Computed values

1. Tl2SrBr4 (C2/m): r²SCAN+rVV10 shifted to the HSE06 gap RI at 589 nm (vibration direction 31° from a) 2.09, n (E ∥ b, λ = 589 nm) 2.12, n(589 nm) at 58° from c 2.16
2. KCuPO4 (potassium copper phosphate) (Pbca, No. 61): r²SCAN shifted to the HSE06 gap refractive index along the a axis at 589 nm 1.72, n (E ∥ b, λ = 589 nm) 1.62, refractive index nc at 589 nm 1.68
3. Mo2AcSrO8 (I-4m2, No. 119): r²SCAN+U shifted to the HSE06 gap ordinary refractive index at 589 nm 1.93, refractive index nc at 589 nm 2.05
4. Tm(SeO3)Cl (Pnma): r²SCAN shifted to the HSE06 gap refractive index along the a axis at 589 nm 1.77, n (E ∥ b, λ = 589 nm) 1.82, refractive index nc at 589 nm 1.87
5. xanthiosite (Ni3(AsO4)2) (P21/c): r²SCAN+U shifted to the HSE06 gap RI at 589 nm (vibration direction 32° from a) 1.91, n(589 nm) at 29° from c 1.96, n (E ∥ b, λ = 589 nm) 1.97
6. PdRbIO6 (P312, No. 149): r²SCAN shifted to the HSE06 gap ordinary refractive index at 589 nm 2.24, refractive index nc at 589 nm 1.91
7. NpInCsCl6 (P312, No. 149): r²SCAN+rVV10 shifted to the HSE06 gap ordinary refractive index at 589 nm 1.93, refractive index nc at 589 nm 1.75
8. As2SeS2 (R-3m, No. 166): r²SCAN+rVV10 shifted to the HSE06 gap ordinary refractive index at 589 nm 6.25, refractive index nc at 589 nm 5.62; vs experimental value: As2SeS2 (amorphous): refractive index = 2.55 (at 1550 nm)
9. C12H12F6N2O4Si (P21/c, No. 14): r²SCAN+rVV10 shifted to the HSE06 gap n (E ∥ b, λ = 589 nm) 1.60, RI at 589 nm (vibration direction 17° from a) 1.70, n(589 nm) at 59° from c 1.78
10. Re2ZnSr4O12 (R-3m, No. 166): r²SCAN shifted to the HSE06 gap ordinary refractive index at 589 nm 2.40, refractive index nc at 589 nm 2.35
11. CoGd4Cl5 (C2/m, No. 12): r²SCAN+rVV10 shifted to the HSE06 gap index of refraction at 16° to the b-axis for a wavelength of 589 nm 2.38, refractive index at 589 nm nearly normal to the bc plane 2.73, n(589 nm) at 16° from c 2.85
12. V3O5F3 (Cc, No. 9): r²SCAN+U shifted to the HSE06 gap n (E ∥ b, λ = 589 nm) 2.35, n(589 nm) at 22° from c 2.60, RI at 589 nm (vibration direction 21° from a) 2.66
13. ordered Sr0.5Ca3.5Mn3TiO12 (Amm2, No. 38): r²SCAN+U shifted to the HSE06 gap refractive index along the a axis at 589 nm 2.77, n (E ∥ b, λ = 589 nm) 2.68, refractive index nc at 589 nm 2.72
14. NpHCl6 (P-1, No. 2): r²SCAN+rVV10 shifted to the HSE06 gap RI at 589 nm (vibration direction 64° from a) 1.79, index of refraction at 29° to the b-axis for a wavelength of 589 nm 2.00, n(589 nm) at 16° from c 2.10
15. Nb4AmKO12 (Amm2, No. 38): r²SCAN shifted to the HSE06 gap refractive index along the a axis at 589 nm 2.25, n (E ∥ b, λ = 589 nm) 2.20, refractive index nc at 589 nm 2.18
16. Fe2VS4 (Cm): r²SCAN shifted to the HSE06 gap refractive index at 589 nm nearly normal to the bc plane 3.13, n (E ∥ b, λ = 589 nm) 3.75, n(589 nm) at 4° from c 4.41
17. Li2CaAt4 (C2/m): r²SCAN shifted to the HSE06 gap with spin–orbit coupling n(589 nm) at 14° from c 2.31, n (E ∥ b, λ = 589 nm) 2.32, RI at 589 nm (vibration direction 40° from a) 2.33
18. C8H7BrO2Ru (P-1, No. 2): r²SCAN+rVV10 shifted to the HSE06 gap index of refraction at 36° to the b-axis for a wavelength of 589 nm 1.84, n(589 nm) at 29° from c 1.89, RI at 589 nm (vibration direction 18° from a) 2.03
19. C4H14F6N8S2Si (P-1): r²SCAN+rVV10 shifted to the HSE06 gap index of refraction at 30° to the b-axis for a wavelength of 589 nm 1.51, n(589 nm) at 39° from c 1.76, n(589 nm) at 51° from c 1.88
20. Al7S10 (R32, No. 155): r²SCAN shifted to the HSE06 gap ordinary refractive index at 589 nm 2.20, refractive index nc at 589 nm 2.21
21. OsBi3O7 (P21, No. 4): r²SCAN shifted to the HSE06 gap refractive index at 589 nm nearly normal to the bc plane 3.34, n(589 nm) at 5° from c 3.92, n (E ∥ b, λ = 589 nm) 4.88
22. ordered CdTe0.75Se0.25 (R3m, No. 160): r²SCAN+rVV10 shifted to the HSE06 gap ordinary refractive index at 589 nm 2.85, refractive index nc at 589 nm 2.88
23. ScPdTlCl6 (P312, No. 149): r²SCAN+rVV10 shifted to the HSE06 gap ordinary refractive index at 589 nm 2.04, refractive index nc at 589 nm 2.05
24. RaMnS2O8 (C2/m, No. 12): r²SCAN+U shifted to the HSE06 gap RI at 589 nm (vibration direction 20° from a) 1.62, n (E ∥ b, λ = 589 nm) 1.63, n(589 nm) at 24° from c 1.65
25. NpTeCl (Pmmn, No. 59): r²SCAN+rVV10 shifted to the HSE06 gap refractive index along the a axis at 589 nm 2.81, n (E ∥ b, λ = 589 nm) 3.00, refractive index nc at 589 nm 2.39
26. VNbO5 (P4/nmm, No. 129): r²SCAN shifted to the HSE06 gap ordinary refractive index at 589 nm 2.34, refractive index nc at 589 nm 2.27
27. Cs4AmO5 (I4): r²SCAN shifted to the HSE06 gap ordinary refractive index at 589 nm 2.02, refractive index nc at 589 nm 1.83
28. CuBiCsBr6 (P1, No. 1): r²SCAN+rVV10 shifted to the HSE06 gap RI at 589 nm (vibration direction 45° from a) 2.15, index of refraction at 46° to the b-axis for a wavelength of 589 nm 2.06, RI at 589 nm (vibration direction 46° from a) 2.54
29. Sr(BH4)2 (Pbcn): r²SCAN shifted to the HSE06 gap refractive index along the a axis at 589 nm 1.62, n (E ∥ b, λ = 589 nm) 1.63, refractive index nc at 589 nm 1.64
30. ZnCuCsF6 (P312, No. 149): r²SCAN shifted to the HSE06 gap ordinary refractive index at 589 nm 1.57, refractive index nc at 589 nm 1.53
31. VAlKF6 (Imma, No. 74): r²SCAN+U shifted to the HSE06 gap refractive index along the a axis at 589 nm 1.42, n (E ∥ b, λ = 589 nm) 1.44, refractive index nc at 589 nm 1.42
32. BiTlCs2 (P21/m, No. 11): r²SCAN shifted to the HSE06 gap with spin–orbit coupling n (E ∥ b, λ = 589 nm) 2.43, n(589 nm) at 37° from c 2.30, RI at 589 nm (vibration direction 17° from a) 2.98